With DFT-PBEsol, we obtain for AuCrO2 [C2/m] a mean bond length between the Au site and its 6 nearest neighbours of 2.640 Å.
With DFT-PBE, we obtain for In3AuSn [Cm] a mean bond length between the Au site and its 6 nearest neighbours of 2.843 Å.
With DFT-PBEsol, we obtain for CoAuCs$_2$F$_6$ [Fm$\bar{3}$m] (in the Cs$_2$AgCoF$_6$ lattice) (remark: doubtful) a mean bond length between the Au site and its 6 nearest neighbours of 2.381 Å.
With DFT-PBEsol, we obtain for AuInSn [Cm] a mean bond length between the Au site and its 6 nearest neighbours of 2.795 Å.